Within r²SCAN on HSE06 geometries, a substitutional Co dopant (Co_{Ge}) in Ge (at the measured lattice, charge -1, spin 1, about C3v symmetry, nucleus: Ge with 4 Ge at 2.45 to 2.46 Å, 6.14 Å from the atom with the most spin, mean of 3 alike) (remark: sensitive to the k-mesh; the isotropic part lacks core polarization) is found to have an isotropic hyperfine coupling A_iso of the ⁷³Ge nucleus of -3.18 MHz and a uniaxial part (A∥ − A_iso)/2 of the Ge-73 hyperfine tensor of 0.16 MHz. Within DD-PBE0 on HSE06 geometries, a Sn–H defect pair (Sn_{Ge}–H_{i}) in zinc-blende Si0.5Ge0.5 (an ordered alloy, charge 0, spin 1/2, about C3v symmetry, nucleus: Ge with 4 Si at 2.40 Å, 4.04 Å from the atom with the most spin, mean of 3 alike) (remark: this charge is never the stable one; sensitive to the k-mesh; rough, as it's sensitive to the k-mesh; the isotropic part lacks core polarization) is found to have an isotropic hyperfine coupling A_iso of the ⁷³Ge nucleus of -2.69 MHz and a uniaxial part (A∥ − A_iso)/2 of the Ge-73 hyperfine tensor of -1.44 MHz. Zn incorporated on the Ge sublattice (Zn_{Ge}) in rutile GeO2 in P42/mnm (charge +1, spin 3/2, about C2h symmetry, nucleus: Ge with 6 O at 1.82 to 1.93 Å, 1.93 Å from the atom with the most spin, mean of 2 alike) was studied in HSE (remark: the isotropic part lacks core polarization), where its isotropic hyperfine coupling A_iso of the ⁷³Ge nucleus equals 4.89 MHz and its uniaxial part (A∥ − A_iso)/2 of the Ge-73 hyperfine tensor equals -0.10 MHz.